Simulation summary

Calculations on the neutral S vacancy (V(S)) (site 2 of 3) in Y6BS5 [C2/m] (simulation box of 36 atoms) with HSE03 yield a near-Fermi-level density of states (DOS, window half-width ≈ 0.4 eV) of 0.306 states/eV per atom.

Calculations on Cl substituting for F in CsSrF3 [Pm-3m] (1 in 21) with r²SCAN yield a calculated widest gap in the density of states around EF of 6.688 eV and a calculated gap between the highest occupied and lowest unoccupied levels of 6.688 eV.

With r²SCAN, we obtain for MgY2Rh3 [P-3m1] an a of 4.691 Å, a unit-cell parameter c of 11.50 Å, a density of 7.739 g/cm3, a ⟨dNN⟩ of 2.810 Å and a minimum interatomic distance of 2.760 Å.

With r²SCAN+D3(BJ), we obtain for a Ti atom occupying an Y lattice site (Ti(Y)) in Y4SiSb2 [I-42d] (substitution level 1/16) a near-Fermi-level density of states (DOS, window half-width ≈ 0.4 eV) of 0.589 states/eV per atom, a spin polarisation in the vicinity of the Fermi level of 15.24 %, a cell spin magnetic moment of 7.83 μ_B and a highest spin moment of any atom of 1.631 μ_B.

Calculations on the neutral Au vacancy (V(Au)) (site 1 of 2) in Ca8PdAu5 [I-4] (pure-element reservoirs, 28-atom supercell) with PET-OMat-S (machine-learned potential) yield a defect formation enthalpy ΔHf of 1.51 eV.

Calculations on an Ag atom occupying a Pt lattice site (Ag(Pt)) (10-fold site) in CaPt4Ga6 [P-6m2] (substitution level 1/12) with GAM (remark: doubtful: it includes the strain energy of another functional's geometry) yield an energy of substitution of 1.48 eV.

Calculations on Nb5Co4Ru2Pt [Imm2] with SevenNet-0 (machine-learned potential) yield an average volume per atom of 14.9 Å³ per atom.

Calculations on Mg3InO [Pm-3m] with HSE06 yield a near-Fermi-level density of states (DOS, window half-width ≈ 0.4 eV) of 0.229 states/eV per atom.

With GGA-PBEsol, we obtain for a Ni atom occupying an Ir lattice site (Ni(Ir)) in Hf2MnIr [Fm-3m] (substitution level 1/8) a near-Fermi-level density of states (DOS, window half-width ≈ 0.4 eV) of 0.426 states/eV per atom and a spin polarisation in the vicinity of the Fermi level of -0.35 %.

With r²SCAN+SOC, we obtain for a Sn atom occupying an In lattice site (Sn(In)) (site 2 of 2) in YSc3In2N6 [Pm] (substitution level 1/4) (remark: doubtful: it includes the strain energy of another functional's geometry) an energy of substitution of 1.14 eV.

Calculations on the (100) surface of CaZnGa3 [I-4m2] (6.2 Å film) with r²SCAN yield a ⟨dNN⟩ of 2.675 Å, a slab thickness d between the centres of the outermost atoms of 4.688 Å and a minimum interatomic distance of 2.530 Å.

Calculations on the neutral Zn self-interstitial (Zn(i)) in LaScZn2 [P4/mmm] (simulation box of 32 atoms) with GGA-PBEsol yield a near-Fermi-level density of states (DOS, window half-width ≈ 0.4 eV) of 0.808 states/eV per atom.

With r²SCAN, we obtain for the neutral La vacancy (V(La)) (next to 5 Al, 4 Au and 2 La) in La3AuAl3 [C2/m] (pure-element reservoirs, 42-atom supercell) (remark: doubtful: it includes the strain energy of another functional's geometry) a defect formation enthalpy ΔHf of 2.36 eV.

With GGA-PBEsol, we obtain for the (11-20) surface plane of Pb4SnSeTe4 [R-3m] (9.0 Å thin film) a conduction band minimum below the vacuum level of 3.95 eV.

With HSE06, we obtain for the neutral O vacancy (V(O)) (site 2 of 3) in monoclinic CoGeO3 (simulation box of 40 atoms) a calculated widest gap in the density of states around EF of 3.181 eV, a calculated gap between the highest occupied and lowest unoccupied levels of 3.181 eV, a cell spin magnetic moment of 24 μ_B and a highest spin moment of any atom of 2.710 μ_B.

Calculations on a vanadium atom occupying a Si lattice site in CuSiO3 [Pmma] (substitution level 1/8) with LC-ωPBE (remark: not the ground state; doubtful) yield a cell spin magnetic moment of 7 μ_B and a highest spin moment of any atom of 0.793 μ_B.